m-HfO2 (010) slab in vacuum (P21/c, 6 cation layers), each face losing 1 O per 26 Å² and gaining 2 F for every O lost by LDA on r2SCAN+rVV10 geometries (remark: not checked against measurements) -> surface energy (mean of both faces, relative to the crystal and free HF and H2O at 0 K) 0.36 J/m², energy relative to the bulk monoclinic (P21/c) phase and free HF and H2O at 0 K 98.8 meV per cation, energy change from the bare film (per O replaced by 2 F, taking up HF and giving off H2O, negative if favorable) -2.257 eV, magnitude of the difference between its faces' vacuum levels 0.00 eV